DFT results

## Ca2N(11-20) slab (space group R-3m), 9.0 Å film
r²SCAN results
workfunction: 2.26 eV
experimental value: Ca2N (R-3m): work function 2.6 eV (plane perpendicular to the anionic electron layer)

## HfSiO4(010) slab (space group Cmmm), 12.9 Å film
HSE06@PBE results
calculated band gap: 3.56 eV
experimental value: bulk HfSiO4 (amorphous): band gap 6.0 eV

## hexagonal TaSi2(0001) slab, 11.0 Å film
r²SCAN results
workfunction: 4.20 eV
experimental value: TaSi2 (P6222): work function 4.71 eV (298 K)

## ordered PbS0.8Se0.2(100) slab (space group C2/m), 12.3 Å film
PBE results
surface energy: 0.35 J m⁻²

## Sr4Sn2BiSbP4 (space group I4mm)
PBE+D3(BJ) results
average volume per atom: 28.7 A^3/atom

## Al2Ti (space group Cmmm), V_Ti^0, 36-atom cell
PBEsol results
average outward displacement of the defect's nearest neighbors: -0.032 Å
maximum host-atom displacement: 0.114 Å

## orthorhombic TlF (space group Pbcm), sheet, 1 layer
rev-vdW-DF2 results
nearest-neighbor distance averaged over all atoms: 2.462 Å
vertical height h between the lowest and highest atoms: 3.165 Å
unit-cell parameter a: 5.284 Å
unit-cell edge length b: 5.285 Å

## rhombohedral CrBr3, two-dimensional (2D) nanosheet, 2 layers
LDA results
electron affinity: 5.13 eV

## ordered MgS0.5Se0.5(110) slab (space group P4/mmm), 5.3 Å film
r²SCAN results
electron affinity: 2.49 eV

## Zn5SeTe4 (space group R3m), (11-20) surface, 6.4 Å film
SevenNet-0 (machine-learned potential) results
surface energy: 0.23 J m⁻²

## galena (PbS), (110) face, 6.3 Å film
PBE results
workfunction: 4.04 eV
experimental value: PbS (Fm-3m): work function 4.8 eV

## ordered Ge0.25Si0.75 (space group P2/m), V_Si^0 (next to 2 Ge and 2 Si), 32-atom cell
PBE results
remark: doubtful: the moment doesn't fit the electron count, so bands are partly filled on this k-mesh
net μ_spin per cell: 0.518 μ_B
largest atomic spin magnetic moment: 0.091 μ_B

## TaHfS3Se (space group P3m1)
rev-vdW-DF2 results
density of states N(E) averaged over approximately EF ± 0.4 eV: 0.318 states/eV per atom

## wurtzite GaP (space group P63mc), (11-20) surface, 7.8 Å film
WC results
remark: doubtful: it includes the strain energy of another functional's geometry
surface energy: 0.79 J m⁻²
experimental value: GaP (F-43m): surface energy 2 J/m² (single crystal, (111) face, indentation bend fracture)

## InScAl2N4 (space group R3m), Hg_In, 1 in 4
WC results
calculated width of the largest electronic gap close to EF: 1.461 eV
calculated energy gap between occupied and unoccupied states: 0.000 eV

## InAl7P2As2Sb4 (space group Cm)
PBEsol results
average volume per atom: 25.8 A^3/atom

## Sn2GeSeTe2(11-20) slab (space group P3m1), 6.5 Å film
PBE results
ionization potential: 4.69 eV

## SnTaS4, Bi_Ta in a sheet, 1 in 6
r²SCAN results
remark: doubtful
energy of substitution: 2.16 eV

## L21 Zn2AgAu
r2SCAN+rVV10 results
calculated band gap: 0.00 eV

## β-Sn3N4, V_Sn^0, 28-atom cell
PBE results
remark: doubtful
largest atomic spin magnetic moment: 0.708 μ_B

## GeSiO4 (space group Cc)
PBE results
unit-cell parameter a: 11.63 Å
unit-cell edge length b: 8.488 Å
c-axis length: 5.148 Å
density: 2.380 g/cc
nearest-neighbor distance averaged over all atoms: 1.669 Å
conventional-cell β: 115.3 degrees

## InAlO3 (space group Cc), (010) surface, 12.3 Å film
HSE06@PBE results
calculated band gap: 3.70 eV

## MgMn4O6 (space group P-1), Ru substituting for Mn (site 1 of 2), 1 in 12
r2SCAN+rVV10 results
remark: doubtful: it includes the strain energy of another functional's geometry
energy of substitution: 3.80 eV

## SnPb2S2Se(11-20) slab (space group P3m1), 8.5 Å film
r²SCAN results
remark: doubtful: it includes the strain energy of another functional's geometry
surface energy: 0.24 J m⁻²

## IrCoSi4(101) slab (space group P4/mmm), 6.4 Å film
vdW-DF results
density of states N(E) averaged over approximately EF ± 0.2 eV: 0.485 states/eV per atom

## MoTiCN (space group P3m1), In_Mo, 1 in 9
PET-OMat-S (machine-learned potential) results
energy of substitution: 2.71 eV

## GaAl3PAs2Sb (space group Cm)
PBE results
average distance from Ga to its 4 nearest neighbors: 2.522 Å
average distance from Al to its 4 nearest neighbors: 2.511 Å

## Ge2Sb2Te5 (space group Cm), (010) surface, 12.0 Å film
r²SCAN results
electron affinity: 4.02 eV

## GdCl3(0001) slab (space group P6_3/m), 8.1 Å film
PBE results
nearest-neighbor distance averaged over all atoms: 2.713 Å
film thickness t from the outermost nuclear positions: 6.674 Å
min. internuclear distance: 2.686 Å

## rhombohedral CrCl3 (space group R-3), two-dimensional (2D) nanosheet, 2 layers
r2SCAN+rVV10 results
ionization potential: 7.38 eV

## In2Te5 (space group Cmc2_1), two-dimensional (2D) nanosheet, 2 layers
PBE0@PBE results
ionization potential: 5.69 eV

## MoHf3C4 (space group R-3m), V_C^0 (next to 3 Hf and 3 Mo), 32-atom cell, from the pure elements
PBEsol results
formation energy E_f: 0.20 eV